Computed values

Compound  Space group  Method  Result
tetragonal KAcSn₂Se₄  I4/mmm, #139  PBEsol  highest zone-centre vibration of the computed cell 200.5 cm⁻¹
orthorhombic Au₂MnZrSe₄  Fmm2, #42  r²SCAN  highest zone-centre vibration of the computed cell 255.4 cm⁻¹; largest spin moment on one atom 4.395 μB
monoclinic Hg₂SbPO₄I₂  Pm, #6  HSE06+D3  highest zone-centre vibration of the computed cell 850.6 cm⁻¹
monoclinic Ag₄TiTeS₃  Cm, #8  r²SCAN  highest zone-centre vibration of the computed cell 404.8 cm⁻¹; energy of mixing from Ag4TiTe4 and Ag4TiS4 in the I-42m structure 5.705 meV/atom
monoclinic Mg₃BeH₄F₄  C2, #5  r²SCAN  highest zone-centre vibration of the computed cell 1909 cm⁻¹
monoclinic PbZn₃Se₂Te₂  Cm, #8  PET-OMAD-S (machine-learned potential)  highest zone-centre vibration of the computed cell 212.8 cm⁻¹
monoclinic Ba₂BiSbO₆  -  PBEsol  highest zone-centre vibration of the computed cell 654.8 cm⁻¹; energy of mixing from BaBiO3 and BaSbO3 in the P-1 structure -115.9 meV/atom
SiSe2  P-3m1  vdW-DF-C09  highest zone-centre vibration of the computed cell 466.3 cm⁻¹